Simulation summary

pristine Rh(111), surface Rh atom (bonded to 9 Rh, and to Mo of the adsorbate; 0.1 Å above the adsorbate-free surface's top heavy atom) beside the adsorbed product of the step MoO2Cl2 → MoO2Cl* + Cl*, coverage 1.01 per nm²; r2SCAN+rVV10 (remark: the product may have lower forms); shortest bond length Rh-Rh 2.62 Å; longest bond length Rh-Rh 2.79 Å; bond length Rh-Mo (to the adsorbate) 2.43 Å